Computed values

Formula	Symmetry	Case	Theory	Remark	Result
MgSrGe	Pnma, No. 62	(001)-oriented surface, 16.9 Å thick layer	HSE06	-	calculated minimum direct band gap 0.264 eV
ZrMnCu2S4	Fmm2, No. 42	neutral copper on the zirconium site (CuZr), 32-atom supercell	HSE06	doubtful: the run may have ended in a false, metastable or unconverged electronic or spin state	calculated largest gap near EF 1.331 eV; total spin magnetic moment of the cell 0.000 Bohr magnetons
WCrMn4	F-43m	-	HSE06	-	near-Fermi-level density of states (DOS, window half-width ≈ 0.4 eV) 0.878 states/eV per atom
CoTa4Si	I422, No. 97	(100)-oriented surface, 9.2 Å thick layer	PBEsol	-	surface energy per unit area 3.33 J/m^2
HgBe3TeS3	R3m, No. 160	-	PBEsol	-	harmonic mean of the directional hole effective masses 0.315 mₑ; G_VRH 35.01 GPa; Hill Young's modulus EH 90.61 GPa; maximum phonon frequency at Γ (simulation cell) 557.5 cm-1; enthalpy of mixing ΔH_mix from the P-43m end members Be3HgTe4 and Be3HgS4 58.48 meV atom⁻¹; ν_VRH 0.294
GaIn6Mg2	Immm, No. 71	-	MACE-MPA-0 (machine-learned potential)	-	G_VRH 7.58 GPa; Hill Young's modulus EH 21.39 GPa; maximum phonon frequency at Γ (simulation cell) 159.6 cm-1; ν_VRH 0.410; longitudinal acoustic velocity (polycrystalline average) 2.875 km s⁻¹; vt (polycrystal) 1.121 km s⁻¹
Ru5V4Zr	P4/mmm, No. 123	(110)-oriented surface, 6.3 Å thick layer	r2SCAN	-	surface energy per unit area 2.53 J/m^2
RbMoTeO6	P312	(11-20) surface, 10.7 Å film	PBEsol	-	surface energy per unit area 0.03 J/m^2
SiO2	I-42d	Sb substituting for Si, 1 in 16	r2SCAN	-	a-axis lattice constant 4.988 Å; cell parameter along the c axis 7.372 Å; ⟨dNN⟩ (dopant site, 4-fold coordination) 1.982 Å; ΔV/V (per-atom volumes) 2.403 %
SnGeSe2	Cm, No. 8	neutral vacant selenium site (VSe) (site 3 of 8), vs. pure elements, 48 atoms/cell	r2SCAN	doubtful: the cells may differ in a second way, such as a distortion that only some of them made, so their differences needn't come from the stated change	defect formation energy 2.45 eV
Cd6SSe2Te3	C222, No. 21	neutral fluorine interstitial (F_i), 24-atom supercell	optB86b-vdW	-	calculated largest gap near EF 0.546 eV; calculated energy of the lowest unoccupied state relative to the highest occupied state 0.000 eV
AgScP2Se6	-	sulfur at the selenium position (SSe) in a sheet, 1 in every 18 substituted	TM	-	ionization potential 5.76 eV
NiRhF6	R-3	-	LDA	-	magnetic moment 0.15 μ_B/atom
V4C2Si	Cmcm, No. 63	neutral vacant carbon site (Va_C), vs. pure elements, 42 atoms/cell	HSE06	doubtful: it includes the strain energy of another functional's geometry	defect formation energy 1.93 eV
Co2RhMo	P3m1, No. 156	(11-20)-oriented surface, 4.0 Å thick layer	LDA	-	work function Φ 4.25 eV
YAg2Al	Fm-3m	(110) surface, 9.5 Å film	HSE06	-	work function Φ 3.58 eV